Computed values

* bare Co(0001), reaction Ru(EtCp)(NC4H4) → Ru(EtCp)* + NC4H4* (Ru(EtCp)(NC4H4) = (ethylcyclopentadienyl)(pyrrolyl)ruthenium), 0.84 nm² cell: RPBE//r2SCAN+rVV10 (remark: r2SCAN+rVV10 missed its lab check on barriers; from a constrained structure, not a true saddle) apparent activation energy relative to the separated reactants 0.48 eV
* zinc blende boron nitride, interstitial Zn atom, charge state +2: r2SCAN minimum principal value of the onsite force-constant tensor Φii of the zinc atom 12.2 eV/Å², on-site force constant of Zn along the intermediate principal axis 32.5 eV/Å², on-site spring constant k_max of zinc in the direction of greatest stiffness 47.2 eV/Å²
* aqueous [MnO2(OH)2], tetrahedral, doublet: ωB97M-V/SMD//B3LYP-D4 with no outer waters Mn–oxo bond order (Wiberg) 1.64, WBI(Mn–OH) 0.79
* β-Si3N4(0001) with NH2 and NH coverages of 6.0 and 6.0 nm⁻², band of the C-H stretch of CH3 bonded to N (the 3rd highest in wavenumber of 4 such; one mode per cell) at the reacting site after the step N-H* + Hf(NEtMe)4 → N-Hf(NEtMe)3* + HNEtMe, cell area 1.5 nm²: rev-vdW-DF2 (remark: such values missed their lab check in r2SCAN+rVV10; the product may have lower forms) harmonic frequency 2903 cm-1
* amorphous InGaZnO4 cooled from the melt at 270 K/ps, O atom (bonded to 1 In and 2 Ga; 2.55 Å from the defect) at an O vacancy holding one H (charge -1; as H on metal; the missing O was bonded to 1 In, 1 Ga and 2 Zn; nearest metals Ga at 1.9 Å, Zn at 2.1 Å, In at 2.3 Å, Ga at 2.4 Å and Zn at 2.5 Å): LAK on r2SCAN geometries (remark: such values missed their lab check; a learned potential made the glass; metals trap two of the electrons, and in HSE06 such forms are almost never as stable as charge +1) ¹⁷O quadrupole coupling constant (C_Q) -4.81 MHz
* substrate-free ZrO2 film 4 cation layers thick, cut parallel to the (110) plane of the non-polar Pbcn crystal, top and bottom surfaces each with 3 H2O added per 39 Å², Miller indices of the 5.0 × 5.6 × 5.2 Å cell: r2SCAN+rVV10 (remark: not checked against measurements; the Pbcn crystal isn't quite a minimum; it may have no barrier to the lower form; only metastable) surface stress σs parallel to the 5.18 Å side of the cell (+ tensile, − compressive) 3.06 N/m, tension-positive surface stress at right angles to the cell's 5.18 Å side 3.98 N/m, magnitude of the surface shear stress along the 5.18 Å cell edge 2.26 N/m
* reaction Rh(Me-amd)(CO)2(g) + NH3(g) → Rh(s) + 3 HCN(g) + 2 CO(g) + 5/2 H2(g) + CH4(g), Me-amd: N,N'-dimethylacetamidinate: ωB97M(2) with measured sublimation enthalpies (remark: the same calculation in ωB97M-V missed its lab check) ΔrH(298 K) 4.14 eV
* FeSi-type rhodium silicide, (110)-oriented single crystal, current in the (110) plane at 90° to [001], completely diffuse boundary scattering at the surfaces: r2SCAN + a Boltzmann size-effect model (remark: not checked against measurements; its bulk resistivity comes from a calculation that missed its lab check; leaves out conduction by topological surface states) electrical resistivity at T = 295 K for a square cross-section interconnect line with 5 nm width 230 μΩ-cm, electrical resistivity at T = 295 K for a square cross-section interconnect line with 10 nm width 149 μΩ-cm, electrical resistivity at T = 295 K for a square cross-section interconnect line with 20 nm width 107 μΩ-cm
* cubic scandium trialuminide (No. 221), free-standing [111] nanowire (d = 0.46 nm), wire stoichiometry Al5Sc2, 7 atoms in the 1D unit cell: PBEsol on rescaled r2SCAN geometries (remark: not checked against measurements; partly reconstructed from the ideal cut) formation energy per atom relative to the bulk compound at 0 K (chemical potential of excess atoms taken from scandium metal) 1.632 eV atom⁻¹, surface energy per nominal area at 0 K (excess atoms referenced to Sc metal) 1.79 J/m2
* bare Si(100), with buckled dimers (p(2×2)), Sn atom (in C6H18N3Sn; bonded to 3 N) of reacted Sn(NMe2)4 (split into C6H18N3Sn (on Si) and C2H6N (on Si)), coverage 0.85 per nm²: HSE06 ΔSCF on r2SCAN+rVV10 geometries (remark: not checked against measurements; other products may be lower) core-level Sn 3d5/2 binding-energy shift (relative to Sn bonded to 4 N in gaseous Sn(NMe2)4) -0.02 eV
* gaseous IrF(NH2), name: amidofluoroiridium: ωB97X-D3(BJ) (remark: a ground state's spin is unsure) distance between the iridium and fluorine atoms 1.847 Å, distance between the iridium and nitrogen atoms 1.828 Å, θ_F-Ir-N 155 °
* organosilicate glass (SiCOH) with CH2 as a quarter of its bridges (modelled as Si32C16O48H32), one NO molecule, at one cell's lowest site, centred 2.93 Å from the nearest atom of the undisturbed glass, closest contact N to O 2.76 Å: r2SCAN+rVV10 (remark: not checked against measurements; the glass is a bond-switching model; the search can miss sites where the gas takes an electron or reacts) E_sol (vs. free gas, < 0 if bound) -0.36 eV, zero-point energy (ZPE) contribution to the energy of solution 0.03 eV